Simulation summary

| Formula | Space group | Method | Result |
|---|---|---|---|
| hexagonal Er3CuAl3Si2 | P-62m, #189 | r2SCAN with the coupling to phonons | Sommerfeld constant from r2SCAN with any spin-orbit coupling correction included 10.72 mJ/(mol K²) |
| tetragonal LiPaPd6 | P4/mmm, #123 | Eliashberg theory (on r2SCAN's linear response, with PBEsol's spin-orbit correction) | Sommerfeld constant from r2SCAN with any spin-orbit coupling correction included 6.25 mJ/(mol K²); anisotropic Migdal–Eliashberg critical temperature T_c (r²SCAN, SOC-corrected where applicable) 0.0 K; λ 0.14; superconducting T_c within the isotropic approximation to Eliashberg theory 0.0 K; λ_ep⟨(ħω)²⟩ in r²SCAN, including any correction for spin–orbit coupling 39 meV²; ω_log (r2SCAN, with any SOC correction) 13.3 meV |